Calculated properties

We ran r2SCAN on a (110)-oriented surface of Au3Sn2Sb (C2/c) (film thickness 13.1 Å) (remark: doubtful) and found that its electronic density of states near the Fermi level (within about 0.2 eV) is 0.422 states/eV per atom.
When SnIn2GeP4 (Fmm2) is calculated with r2SCAN, the unit-cell parameter a is 7.963 Å, the cell length b is 9.392 Å and the lattice parameter c is 10.32 Å.
When a 2D sheet of HfZr3S8 (P2/m) (1 ML) is calculated with PBEsol (remark: doubtful: it includes the strain energy of another functional's geometry), the formation energy from the elements is -1.65 eV/atom.
We ran r2SCAN on a niobium dopant on a calcium site (NbCa) in triclinic CaGe2O5 (x_Nb = 25%) and found that its unit-cell parameter a is 5.482 Å, its cell length b is 5.496 Å, its lattice parameter c is 6.975 Å and its volumetric strain based on volume per atom is 1.641 %.